Calculated properties

crystal  case  method  remark  In 1s XPS binding energy shift (initial-state approximation) referenced to the mean of all In sites in the defect-free film [eV]  In 1s binding energy shift without final-state effects, relative to the same atom in the absence of the defect [eV]
non-crystalline In–Ga–Zn oxide with [In]:[Ga]:[Zn] = 4:2:3  In atom (bonded to 5 O and 1 H; to 5 O without the defect; 1.87 Å from the defect) at an O vacancy holding one H (charge -1; as H on metal; the missing O was bonded to 2 In and 1 Ga; nearest metals In at 1.9 Å, In at 2.1 Å, Ga at 2.9 Å, In at 3.1 Å and Ga at 3.2 Å)  r2SCAN  not checked against measurements; a learned potential made the glass; it may ionize in a larger cell; metals trap two of the electrons, and in HSE06 such forms are almost never as stable as charge +1; includes a lasting rearrangement of the glass; without the cell's charged background, about 0.2 eV higher per unit of positive charge; with the core hole its sign may differ  0.14  -0.08
amorphous In-Ga-Zn oxide (In:Ga:Zn = 2:1:1)  In atom (with a share of the trapped electrons; neighbours O at 2.09, 2.13, 2.18 and 2.41 Å; nearest metal In at 2.86 Å; 1.47 Å from the defect) at an O vacancy (charge 0; the missing O was bonded to 3 In and 1 Ga; nearest metals In at 1.5 Å, In at 1.9 Å, Ga at 2.4 Å, In at 2.8 Å and Zn at 3.2 Å)  r2SCAN  not checked against measurements; a learned potential made the glass; includes a lasting rearrangement of the glass; with the core hole its sign may differ  0.31  0.57
InGaZnO4 (amorphous, quench rate = 3 K/ps)  In atom (bonded to 6 O; to 5 O without the defect; 2.49 Å from the defect) at an O vacancy (charge +2; the missing O was bonded to 2 In and 2 Ga; nearest metals Ga at 2.0 Å, Ga at 2.3 Å, In at 2.5 Å, In at 2.5 Å and Ga at 3.0 Å)  r2SCAN  not checked against measurements; a learned potential made the glass; without the cell's charged background, about 0.2 eV higher per unit of positive charge; with the core hole its sign may differ  0.21  0.48
non-crystalline In2O3  In atom (bonded to 5 O; to 6 O without the defect; 3.08 Å from the defect) at an O vacancy holding two H (charge 0; as two H on metals; the missing O was bonded to 4 In; nearest metals In at 2.0 Å, In at 2.1 Å, In at 2.9 Å, In at 3.2 Å and In at 3.6 Å)  r2SCAN  not checked against measurements; a learned potential made the glass; the structure isn't a minimum in HSE06; with the core hole its sign may differ  -0.08  -0.02